Simulation summary

Formula, Case, Method, Remark, Result
clean W(110), "reaction C3H4F3S* → C3H4F3* + S* at a full inhibitor layer of CF3C2H4SH (bound by CF3C2H4SH → C3H4SF3* + ½ H2; 6.1 per nm²), 1.48 nm² supercell", r2SCAN+rVV10, the top and products are at different molecules of the layer, "Bader atomic charge of the W atom taking part in the reaction, at the transition state 0.24 e; Bader atomic charge of the C atom taking part in the reaction, at the transition state -0.18 e; Bader atomic charge of the S atom taking part in the reaction, at the transition state -0.82 e"
2×1 reconstruction of Si(100) with one OH and one H coadsorbed on each dimer and OH at the same end of every dimer in a row, "reaction Si-H* + RuO4 → Si-(RuO4·H)*, 1.18 nm² supercell", optB88-vdW//r2SCAN+rVV10, not checked against measurements; a structure isn't fully relaxed; its electronic state is in doubt; other bonds change too, adsorbed-product state energy with respect to the isolated reactants -2.96 eV
clean TiN (100) facet, "Mo(CO)6 adsorbed on a full inhibitor layer of hexafluoroacetylacetone (enol) (bound by Hhfac → C5HO2F6* + ½ H2; 2.8 per nm²), less one molecule per cell,, 1.78 nm² supercell", optB88-vdW//r2SCAN+rVV10, not checked against measurements; its electronic state is in doubt, E_ads of the molecule (negative = bound) -0.63 eV
"Mo(110), with half a layer of O in threefold hollows (2×1)", "reaction MoF6 → MoF5* + F*, 1.12 nm² cell, gas at 10 Pa", transition-state theory on r2SCAN+rVV10, "this method missed its lab check on sticking probabilities; from a constrained structure, not a true saddle; its electronic state is in doubt; with estimated vibrations", log10 of the backward rate constant (s⁻¹) at 250 °C 3.2
clean Ru(0001), "H2O adsorbed on a full inhibitor layer of isopropanol (bound by iPrOH → C3H7O* + ½ H2; 3.8 per nm²), 1.57 nm² surface unit cell, gas-phase pressure of 10 Pa", transition-state theory on rev-vdW-DF2//r2SCAN+rVV10, r2SCAN+rVV10 missed its lab check on layers' densities and losses; includes a rearrangement of the surface, "lg θ_eq for molecular adsorption at 250 °C, with no reactions considered -7.9"
bare Cu(111), "reaction Ir(MeCp)(chd) → Ir(MeCp)* + chd* (Ir(MeCp)(chd) = (1,3-cyclohexadiene)(methylcyclopentadienyl)iridium), 0.88 nm² cell", RPBE//r2SCAN+rVV10, r2SCAN+rVV10 missed its lab check on barriers, "E_TS − E_IS, with the adsorbed state as initial state (IS) 1.62 eV; transition-state energy relative to the separated reactants 2.10 eV"
amorphous HfO2 film surface with an areal OH density of 6.7/nm², "reaction O-H* + ZnEt2 → O-ZnEt* + C2H6 (ZnEt2 = diethylzinc), 1.19 nm² supercell", r2SCAN+rVV10, one patch of a glass that a learned potential made, d_TS(H–C) of the bond formed in the reaction 1.45 angstrom; d_TS(Zn–O) of the bond formed in the reaction 2.64 angstrom; O–H separation at the saddle point for the bond that breaks 1.21 angstrom; Zn–C separation at the saddle point for the bond that breaks 2.11 angstrom; minimum possible magnitude of the transition state's imaginary frequency 1017 1/cm; ZPE contribution to the energy of the transition state measured from the separated reactants -0.06 eV
amorphous Al2O3 film surface with an areal OH density of 7.2/nm², "reaction [C6H5N]H* + InCp → [C6H5N]In* + CpH (InCp = (cyclopentadienyl)indium) at a full inhibitor layer of aniline (bound by aniline + OH* → C6H6N* + H2O; 4.5 per nm²), 1.11 nm² surface unit cell, gas-phase pressure of 10 Pa", transition-state theory on optB88-vdW//r2SCAN+rVV10, "not checked against measurements; from a constrained structure, not a true saddle; one patch of a glass that a learned potential made; the slab has a lower form; with estimated vibrations", base-10 logarithm of the unimolecular rate constant from the adsorbed state in s⁻¹ at 250 °C -23.8
"amorphous Si3N4, surface groups: 4.3 NH2/nm² + 4.3 NH/nm²", "reaction N-H* + Ir(MeCp)(chd) → N-Ir(MeCp)(chd·H)* (Ir(MeCp)(chd) = (1,3-cyclohexadiene)(methylcyclopentadienyl)iridium), 1.16 nm² supercell", ωB97M-V//r2SCAN+rVV10, r2SCAN+rVV10 missed its lab check on barriers; its edge-sharing tetrahedra may be unusually reactive; one patch of a glass that a learned potential made; the saddle may be that of another motion; the slab has a lower form, "E_TS − E_IS, with the adsorbed state as initial state (IS) 2.28 eV; transition-state energy relative to the separated reactants 1.21 eV"
amorphous-like RuO2 layer on Ru(0001) with 3.8 surface OH per nm² (modelling Ru's native oxide), "reaction Hf(MeCp)2Me2 → Hf(MeCp)2Me* + Me* (Hf(MeCp)2Me2 = dimethylbis(methylcyclopentadienyl)hafnium), 1.57 nm² supercell", optB88-vdW//r2SCAN+rVV10, not checked against measurements; its electronic state is in doubt; one patch of a glass that a learned potential made, adsorbed-product state energy with respect to the isolated reactants -2.63 eV
amorphous SiO2 with 4.1 OH per nm², "reaction O-H* + HfCl4 → O-HfCl3* + HCl at a full inhibitor layer of benzoic acid (bound by PhCOOH + OH* → C7H5O2* + H2O; 3.4 per nm²), 1.45 nm² cell", r2SCAN+rVV10, one patch of a glass that a learned potential made; the slab has a lower form, reacting H-Cl distance at the transition state 1.33 angstrom; reacting Hf-O distance at the transition state 2.06 angstrom; reacting O-H distance at the transition state 1.66 angstrom; reacting Hf-Cl distance at the transition state 2.68 angstrom
"native oxide of molybdenum, modeled as amorphous MoO3 with 4.1 OH per nm²", "reaction [C2H5O]* + MoO2Cl2 → Cl* + [C2H5O]MoO2Cl at a full inhibitor layer of ethanol (bound by EtOH + OH* → C2H5O* + H2O; 3.4 per nm²), less one molecule per cell,, 1.46 nm² supercell", HSE06-D3(BJ)//r2SCAN+rVV10, "not checked against measurements; from a constrained structure, not a true saddle; one patch of a glass that a learned potential made; the constraint may raise the top; the products lie above the transition state", transition-state energy relative to the separated reactants -0.29 eV
amorphous WO3 with 4.1 OH/nm² (model of the native oxide on W), "reaction MoCl5 → MoCl4* + Cl* at a full inhibitor layer of butylphosphonic acid (bound by BuPO3H2 + OH* → PC4H10O3* + H2O; 1.4 per nm²), 1.46 nm² supercell", rev-vdW-DF2//r2SCAN+rVV10, "not checked against measurements; from a constrained structure, not a true saddle; one patch of a glass that a learned potential made; the top may be a constrained point on the way into the layer", "transition-state energy relative to the separated reactants -0.14 eV; TS energy on the inhibited surface relative to that on the uninhibited surface, each at its best site 0.41 eV"
"Si0.5Ge0.5(100), with OH on each dimer's Si and H on its Ge, on alternate sides of the row", "reaction O-H* + HfCl4 → O-HfCl3* + HCl at a full inhibitor layer of (dimethylamino)trimethylsilane (bound by SiMe3(NMe2) + H* → SiC3H9* + C2H7N; 3.3 per nm²), less one molecule per cell,, 1.22 nm² cell, gas at 10 Pa", transition-state theory on r2SCAN+rVV10, not checked against measurements; one random arrangement of the alloy; with estimated vibrations, "Arrhenius activation energy of the surface reaction starting from the adsorbed state at 250 °C 0.82 eV; lg(A/s⁻¹) for the forward reaction of the adsorbed reactant, T = 250 °C 13.1; base-10 logarithm of the unimolecular rate constant from the adsorbed state in s⁻¹ at 250 °C 5.2; log10 of the backward rate constant (s⁻¹) at 250 °C 11.1; log10 of the reactive sticking coefficient at 250 °C -2.1"